Calculated properties

At the B2GP-PLYP-D3(BJ)//ωB97X-D3(BJ) level, the dissociation of gaseous Cr(CO)5(PF3) into Cr(CO)5 and PF3 (remark: not checked against measurements) shows a bond dissociation energy at 0 K of 2.07 eV.